Task: estimate the HSE06 result for C6H14F4HfN2O2 [C2/c].
Answer: calculated energy band gap 6.17 eV

Q: What does r2SCAN+U give for Mo9O26 [P2/c]?
A: The first-order pressure coefficient of the electronic gap is -30.0 meV/GPa, the calculated band-gap deformation potential dE_g/d ln V is 2.60 eV, the calculated change in the smallest direct energy gap per unit volumetric strain is 2.22 eV and the inverse volume compressibility is 86.5 GPa.